DFT results

## SrIrIn3 (space group Pnma)
r2SCAN results
Sr 4d PDOS at E_F (states/eV/Sr atom): 0.46
Ir 5d PDOS at E_F (states/eV/Ir atom): 0.57
In 5s PDOS at E_F (states/eV/In atom): 0.051
In 5p PDOS at E_F (states/eV/In atom): 0.41